Computed values

CoCu2 (space group Fm-3m, cubic), (311) slab, 4.9-Å-thick slab; PBEsol (remark: doubtful: the cells may differ in a second way, such as a distortion that only some of them made, so their differences needn't come from the stated change); work function 4.4 eV
Cl2CsI (space group R-3m, rhombohedral), neutral Cl self-interstitial (Cl_i), periodic cell with 32 atoms; LDA; largest shift of a host atom 0.938 Å